Ga2AlAs3 (space group Imm2, no. 44), neutral Al on the Ga site, 30-atom simulation cell / HSE06 hybrid DFT / theoretical widest gap near the Fermi level: 1.859 eV / theoretical gap between filled and empty levels: 1.859 eV
ilmenite-type NaNbO3 (space group R-3, no. 148), (10-11) surface, 4.4 Å thick film / DFT (PBE) / electron affinity: 2.32 eV
TaW3 (space group Fm-3m), neutral W vacancy (next to 4 Ta and 4 W), 32-atom cell / DFT (PBEsol) / mean outward shift of the defect site's first shell of neighbours: -0.048 Å / largest shift of a host atom: 0.099 Å
Y2Ni2Al (space group Immm), (100) surface, 6.2 Å film / DFT (PBEsol) / work function: 3.54 eV
CaFCl (space group P4/nmm, no. 129), neutral vacant Cl site, biaxially strained by +0.75% in the (001) plane, supercell of 24 atoms, pure-element chemical potentials / DFT-LDA / formation energy: 4.85 eV
zinc-blende AlP (space group F-43m, no. 216), (110) surface, 3.9 Å thick film / r²SCAN0 / electron affinity: 3.16 eV
InGa3AlSb5 (space group Cm) / DFT (PBE) / lattice constant a: 7.725 Å / lattice constant b: 4.460 Å / lattice constant c: 18.38 Å
CoAl3 (space group P4/mmm, no. 123) / DFT (PBE) / density of states within about 0.4 eV of the Fermi level: 0.474 states/eV per atom
CeFe2Si2 (space group I4/mmm, no. 139) / PET-OMat-S (machine-learned potential) / volume: 15.3 Å³/atom
Ni2GeSi (space group P21, no. 4) / MACE-MPA-0 (machine-learned potential) / lowest optical phonon at the zone centre (negative if imaginary): 112.9 cm⁻¹
Ge3Si (space group P63mc), neutral Si vacancy, 32-atom cell, Ge-rich / DFT-LDA (remark: doubtful) / formation energy: 2.27 eV
SiGeC4N8 (space group P-43m) / DFT-LDA (remark: doubtful) / hole mass (harmonic mean over directions): 1.031 m_e
PbSnSeTe (space group R3m, no. 160), (11-20) surface, 6.6 Å thick film / DFT (PBE) / electron affinity: 4.00 eV
C40 NbSi2, (0001) surface, 11.0 Å thick film / r2SCAN meta-GGA (remark: doubtful: it includes the strain energy of another functional's geometry) / surface energy: 2.40 J/m2
NbWTi2O8 (space group Pm, no. 6) / r2SCAN meta-GGA / formation energy: -2.83 eV/atom
L12 FeNi3 (space group Pm-3m) / MACE-MPA-0 (machine-learned potential) (remark: doubtful: the cell and its end members may not have kept one structure) / energy of mixing from Fe and Ni in the Fm-3m structure: -119.5 meV/atom
Li2MnCoAs2 (space group P-4m2), (001) surface, 18.7 Å film / DFT (PBE) (remark: doubtful) / mean distance to the nearest neighbour: 2.509 Å / distance between the film's outermost nuclei: 16.49 Å / shortest distance between two atoms: 2.406 Å
HfZrO4 (space group P21/m, no. 11) / DFT (PBE) / theoretical band gap: 4.28 eV
quartz-type GeO2 / DFT (PBE) / highest zone-centre vibration of the computed cell: 882.3 cm⁻¹
B20 NiSi (space group P213, no. 198), (001) surface, 11.2 Å thick film / optB88-vdW / density of states within about 0.2 eV of the Fermi level: 0.347 states/eV per atom
K2PtSi2 (space group P-3m1, no. 164) / revPBE (remark: doubtful: it includes the strain energy of another functional's geometry) / formation energy: -0.05 eV/atom
GaAlPSb (space group R3m), (11-20) surface, 4.1 Å film / PET-OMat-S (machine-learned potential) / surface energy: 0.40 J/m2
InGa3N2As2 (space group Pm) / DFT (PBEsol) / density: 5.987 g/cm³ / mean distance to the nearest neighbour: 2.128 Å / lattice constant a: 6.069 Å / lattice constant b: 3.581 Å / lattice constant c: 6.405 Å / β of the conventional cell: 91.45 °
NbSb2 (space group C2/m, no. 12), (010) surface, 3.6 Å thick film / DFT (PBEsol) / surface energy: 1.26 J/m2
SnGeO4 (space group P21/c) / PBE+D3 / theoretical widest gap near the Fermi level: 0.591 eV / theoretical gap between filled and empty levels: 0.591 eV
MgZnSi2O6 (space group R3, no. 146) / MACE-MPA-0 (machine-learned potential) / bulk modulus: 161 GPa
hcp Li (space group P63/mmc, no. 194) / r2SCAN meta-GGA / theoretical band gap: 0.00 eV [observed: Li (phase not stated): band gap 0 eV (a metal, no gap)]
wurtzite SiC, (10-10) surface, H-terminated 13.4 Å slab / r2SCAN meta-GGA / electron affinity: 2.10 eV
Li2ClI (space group R-3m, no. 166) / DFT (PBE) / lattice constant a: 3.987 Å / lattice constant c: 19.35 Å
BVS4 (space group I-4, no. 82) / PET-MAD-S 1.6+D3(BJ) (machine-learned potential) / volume: 20.1 Å³/atom
AlBN2, thin (11-20)-oriented layer, ~7 Å slab cut parallel to {110} of the cubic parent structure, with Sb occupying the outermost Al sites / DFT-LDA / ionization potential: 4.95 eV
Sc3In4GaBAl3N12 (space group P3, no. 143), neutral Li at an interstitial site, 24-atom cell, chemical potentials of the pure elements / optB88-vdW (remark: doubtful: it includes the strain energy of another functional's geometry) / formation energy: 1.12 eV